Calculated properties

## hexagonal La₂O₃ in P3̄m1, Ni substitutional on La, charge -2, spin 1/2, about C1 symmetry, nucleus: La with 7 O at 2.33 to 2.98 Å, 3.51 Å from the atom with the most spin, mean of 2 alike
HSE06 hybrid DFT results
remark: hardly checked against measurements for such a metal; the isotropic part lacks core polarization
¹³⁹La isotropic hyperfine coupling constant: -6.48 MHz
¹³⁹La dipolar hyperfine term A_dip (A∥ = A_iso + 2A_dip): 0.52 MHz

## BN in F-43m, Gd on B's site
DD-RSH-CAM results
remark: a charge may not be stable; 4f levels left out
(+2/+1) defect level above the top of the valence band: 0.09 eV
(+2/+1) defect level below the bottom of the conduction band: 6.45 eV

## amorphous In-Zn oxide (In:Zn = 1:5), O atom (bonded to 2 In and 2 Zn at 1.90 to 2.24 Å), defect-free, quenched sample 5
LAK on r2SCAN geometries results
remark: such values missed their lab check; a learned potential made the glass
NQCC C_Q for ¹⁷O: 2.43 MHz

## reaction Rh(Cp)* + O* → Rh(cyclo[CCHCHCHCH])* + OH* on Rh(100)
RPBE//rev-vdW-DF2 results
remark: this method puts whole depositions too far uphill; an adsorbate's ring lies on the surface, and has nearly left its metal
ΔE_rxn (species adsorbed separately): 0.46 eV